Computed values

With r2SCAN, we obtain for cubic Nb$_2$ReTc in Fm$\bar{3}$m, No. 225 an electron-phonon resistivity at 300 K of 5 μΩ-cm.
Calculations on tetragonal Zr$_2$TiIn in P4/mmm, No. 123 with PBEsol yield an electron-phonon resistivity at 300 K of 39 μΩ-cm.
With PBEsol, we obtain for orthorhombic Li$_3$Ca$_4$RhN$_4$ in Cmmm, No. 65 an electron-phonon resistivity at 300 K of 12 μΩ-cm.
With r2SCAN, we obtain for half-Heusler MgPdSb an electron-phonon resistivity at 300 K of 10 μΩ-cm.